Zr4O2SbS (space group P-6m2), +0.75% shear strain between [0001] and [1-100] | DFT-PBEsol | density of states N(E) averaged over approximately E<sub>F</sub> ± 0.2 eV 0.488 states/eV per atom | E(ε) − E(0) 0.231 meV per atom | stress in shear 0.646 GPa